First-principles data

Compound  Space group  Case  Theory  Energy relative to the unstrained cell [meV/atom]  Mean in-plane stress, positive in tension [GPa]
SrSb₄O₆Br₂  I4/mmm  +1.5% (001) biaxial strain, out-of-plane dimension fixed  SevenNet-l3i5+D3(BJ) (machine-learned potential)  3.972  2.324